DFT results

CuNiCoFeO4 (P4/nmm) | r²SCAN+U | enthalpy of formation -1.12 eV atom⁻¹